Simulation summary

Cd5OTe4 (I-4m2)
functional: LDA
harmonic average of the effective mass of holes over crystal directions: 0.618 mₑ

sodium iridium sulfide (NaIrS2) (R3m)
functional: r2SCAN
harmonic average of the effective mass of holes over crystal directions: 1.005 mₑ